Calculations on Gd2Au2GaP (P-6m2) (at 6 GPa) with DFT-PBEsol yield a lattice constant a of 4.278 Å, a unit-cell parameter c of 7.318 Å, a ρ_calc of 11.58 g cm⁻³, an average nearest-neighbor distance ⟨dNN⟩ of 2.666 Å, a shortest center-to-vertex distance in the Ga coordination polyhedron of 2.470 Å and a maximum distance from Ga to its first-shell neighbors of 2.470 Å.
Calculations on Mg2FeIrO6 (P21/c) with PBE+U yield a lattice constant a of 5.139 Å, a lattice parameter b of 5.307 Å, a unit-cell parameter c of 9.127 Å and a conventional unit cell angle β of 123.9 deg.
With DFT-PBEsol, we obtain for AlInO3 (R32, no. 155) ((11-20) plane strained biaxially by +0.8%) a lattice constant a of 5.215 Å, a unit-cell parameter c of 13.72 Å, a ρ_calc of 5.895 g cm⁻³, an average nearest-neighbor distance ⟨dNN⟩ of 1.974 Å, a shortest center-to-vertex distance in the Al coordination polyhedron of 1.920 Å and a maximum distance from Al to its first-shell neighbors of 1.996 Å.
With DFT-PBEsol, we obtain for cobalt(II) selenide (CoSe) (P63/mmc, no. 194) (under 2 GPa) a lattice constant a of 3.540 Å, a unit-cell parameter c of 5.095 Å, a ρ_calc of 8.283 g cm⁻³ and an average nearest-neighbor distance ⟨dNN⟩ of 2.408 Å. As measured, CoSe (NiAs type, P63/mmc) at ambient pressure has a = 3.621, c = 5.289 Å. As measured, CoSe (hexagonal, P63/mmc) at ambient pressure has a density of 7.65 g/cm³ (298 K).
With DFT-r2SCAN, we obtain for TiWO4 (Pmn21, no. 31) ((001) plane strained biaxially by +1%) a lattice constant a of 2.884 Å, a lattice parameter b of 9.645 Å, a unit-cell parameter c of 4.718 Å, a ρ_calc of 7.484 g cm⁻³, an average nearest-neighbor distance ⟨dNN⟩ of 1.947 Å and a shortest center-to-vertex distance in the Ti coordination polyhedron of 1.903 Å.
Calculations on ordered Hf0.25Ti0.75O2 (C222, no. 21) with DFT-r2SCAN yield a lattice constant a of 5.415 Å, a lattice parameter b of 9.851 Å, a unit-cell parameter c of 5.422 Å, a ρ_calc of 5.168 g cm⁻³ and an average nearest-neighbor distance ⟨dNN⟩ of 1.944 Å.
Calculations on γ-Si3N4 (Fd-3m) (at 4 GPa) with DFT-PBE yield a lattice constant a of 7.775 Å, a ρ_calc of 3.964 g cm⁻³, an average nearest-neighbor distance ⟨dNN⟩ of 1.813 Å, a shortest center-to-vertex distance in the N coordination polyhedron of 1.783 Å, a maximum distance from N to its first-shell neighbors of 1.888 Å and a relative volume variation of -1.317 %. In experiments on Si3N4 (cubic spinel, Fd-3m) at ambient pressure, the density is 4 g/cm³ (X-ray density, X-ray diffraction). In experiments on Si3N4 (γ, spinel, Fd-3m) at ambient pressure, a = 7.738 Å.
With DFT-PBEsol, we obtain for MoW2HfN4 (P-6m2, no. 187) (+1.5% [0001] uniaxial strain) a lattice constant a of 2.862 Å, a unit-cell parameter c of 11.72 Å, a ρ_calc of 13.94 g cm⁻³, an average nearest-neighbor distance ⟨dNN⟩ of 2.174 Å, a shortest center-to-vertex distance in the Hf coordination polyhedron of 2.281 Å and a maximum distance from Hf to its first-shell neighbors of 2.281 Å.
With DFT-r2SCAN, we obtain for WHfO4 (P21, no. 4) a lattice constant a of 5.020 Å, a lattice parameter b of 4.893 Å, a unit-cell parameter c of 5.426 Å, a ρ_calc of 10.90 g cm⁻³, an average nearest-neighbor distance ⟨dNN⟩ of 2.051 Å and a conventional unit cell angle β of 102.9 deg.
With DFT-PBE, we obtain for MgLi2Si2O6 (R-3, no. 148) a lattice constant a of 5.065 Å, a unit-cell parameter c of 15.71 Å, a ρ_calc of 2.716 g cm⁻³ and an average nearest-neighbor distance ⟨dNN⟩ of 1.720 Å.
Calculations on AuCuIn2O4 (C2/m) (-0.8% uniaxial strain along [100]) with DFT-PBEsol yield a lattice constant a of 11.99 Å, a lattice parameter b of 3.326 Å, a unit-cell parameter c of 5.729 Å, a ρ_calc of 8.137 g cm⁻³, an average nearest-neighbor distance ⟨dNN⟩ of 1.987 Å and a shortest center-to-vertex distance in the In coordination polyhedron of 2.173 Å.
With PBE+D3(BJ), we obtain for BiPF10 (P-1, no. 2) a lattice constant a of 5.161 Å, a lattice parameter b of 5.322 Å, a unit-cell parameter c of 7.336 Å, a ρ_calc of 3.997 g cm⁻³ and an average nearest-neighbor distance ⟨dNN⟩ of 1.789 Å.